DFT results

ordered Si0.875Ge0.125 (P-43m) by GGA-PBE → ω_max(Γ) of the simulation cell 491.4 cm⁻¹, mixing enthalpy (reference states: Ge and Si, both in space group Fd-3m) 9.428 meV per atom
LiNbO3-type LiO3Ta, (11-20) slab, film 7.7 angstroms in thickness by GGA-PBEsol → E_vac − E_CBM 3.97 eV
NbW3 (Fm-3m) by GGA-PBE → bulk elastic modulus 270 GPa
CaF6MgRb2 (Fm-3m) by PBE+D3 (remark: doubtful: the cell and its end members may not have kept one structure) → energy relative to the composition-weighted average of MgRbF3 and CaRbF3 in their Pm-3m forms -12.10 meV per atom
Br2Mn (C2/m) by r2SCAN+rVV10 → unit-cell parameter a 6.639 Å, unit cell dimension b 3.833 Å, length of lattice vector c 6.642 Å
rhombohedral In2O3, (0001) slab, film 9.7 angstroms in thickness by GGA-PBEsol → valence band maximum below the vacuum level 6.56 eV [expt.: In2O3 (Ia-3): ionisation energy 8.15 eV]
B1 SSc, (110) slab, film 10.9 angstroms in thickness by BLYP → DOS within ~0.2 eV of E_F 0.551 states/eV per atom
Mg2Zn2H5F3 (Cm) by RPBE (remark: doubtful: it includes the strain energy of another functional's geometry) → heat of formation -1.03 eV per atom